DFT results

Compound; Symmetry; Case; Functional; Remark; Result
rhombohedral Ga4Al2PAs5; #146; point defect Te_As (site 2 of 3), substituted fraction x = 1/20; HSE06; doubtful: it includes the strain energy of another functional's geometry; substitution energy 1.4 eV
rhombohedral Pb2AlTaO6; #148; neutral point defect Ta_Pb, 40-atom supercell, referenced to the pure elements; LDA; doubtful: it includes the strain energy of another functional's geometry; formation energy E_f 3.0 eV